Compound	Space group	System	Theory	Valence band maximum below the vacuum level [eV]
MnS	Ibam, No. 72	(011) facet	r2SCAN	5.42